DFT results

Compound; Space group; Method; Result
NbMoCdC; P3̄m1, no. 164; PET-OMAD-S (machine-learned potential); lowest optical phonon at the zone centre (negative if imaginary) 51.56 cm⁻¹
YGaCO; R3̄m, no. 166; DFT (PBEsol); "lowest optical phonon at the zone centre (negative if imaginary) 88.36 cm⁻¹; mean electronic relative permittivity 8.473; long-wavelength refractive index (mean over directions) 2.911"